DFT results

## Σ93 (825)[11-2] symmetric tilt grain boundary in fcc Ir
r2SCAN results
shortest Ir-Ir contact: 2.48 Å